First-principles data

AlN, N-site S adjacent to Al-site Ge, charge -1, spin 1/2, about Cs symmetry, nucleus: Al with 4 N at 1.86 to 1.91 Å, 4.79 Å from the atom with the most spin, mean of 3 alike
functional: r2SCAN on HSE06 geometries
remark: the isotropic part lacks core polarization
isotropic ²⁷Al hyperfine coupling a: 14.8 MHz
axial ²⁷Al hyperfine coupling b (A∥ = a + 2b): 0.89 MHz

sapphire (Al₂O₃), Al-site Si adjacent to Al-site Ge, charge -1, spin 1/2, about C3 symmetry, nucleus: Al with 6 O at 1.81 to 1.99 Å, 4.09 Å from the atom with the most spin, mean of 3 alike
functional: hybrid DFT (HSE06)
remark: this charge is never the stable one; the isotropic part lacks core polarization
isotropic ²⁷Al hyperfine coupling a: 1.94 MHz
axial ²⁷Al hyperfine coupling b (A∥ = a + 2b): 0.31 MHz